Computed values

## dissociation of adsorbed Pt(PF3) into adsorbed Pt and adsorbed PF3 on Si-terminated PtSi(011) (axes b < a < c) precovered with 10.1 Si atoms/nm², lateral cell area: 1.58 nm²
harmonic transition-state theory on optB88-vdW//rev-vdW-DF2 results
remark: the same calculation in rev-vdW-DF2 missed its lab check on clean surfaces' barriers; the saddle has no imaginary mode on a rigid slab
log10 of the forward rate constant in s⁻¹ at 200 °C: 0.0
log10 of the forward rate constant in s⁻¹ at 300 °C: 2.4
log10 of the forward rate constant in s⁻¹ at 400 °C: 4.1

## ligand-release step Mo((CH3)3CN)2(N(CH3)2)2_ads → Mo((CH3)3CN)2(N(CH3)2)_ads + N(CH3)2_ads on Al-precovered Mo(321) (5.4 Al per nm²), lateral cell area: 1.67 nm²
harmonic transition-state theory on r²SCAN+rVV10//rev-vdW-DF2 results
remark: the same calculation in rev-vdW-DF2 missed its lab check on clean surfaces' barriers; may be too fast, as any rise to the separated fragments isn't counted
log10 of the forward rate constant in s⁻¹ at 200 °C: 12.5
log10 of the forward rate constant in s⁻¹ at 300 °C: 12.7
log10 of the forward rate constant in s⁻¹ at 400 °C: 12.8
common logarithm of the reaction probability per molecule striking the surface from the gas at 300 °C: 0.0